Y₂Pt₉Sb [P4/mmm] | r²SCAN+SOC | density of states within about 0.4 eV of the Fermi level: 0.475 states/eV per atom